Computed values

At the HISS level, interstitial O near the SiO<sub>2</sub>/Si<sub>0.5</sub>Ge<sub>0.5</sub>(001) interface, with Si<sub>0.5</sub>Ge<sub>0.5</sub> strained to match Si (distance to interface 1 = 0.3 Å, in a-SiO<sub>2</sub>, CN(Si) = 2 at q = 0, CN(Si) = 2 at q = -2) (remark: one site in one model; one charge is only metastable; its rebonding leaves an atom further out short of a bond; the same calculation in HSE06 missed its lab check) shows a transition level above valence band of Si0.5Ge0.5 (0/-1) of 3.73 eV and a transition level above valence band of Si0.5Ge0.5 (0/-2) of 2.35 eV.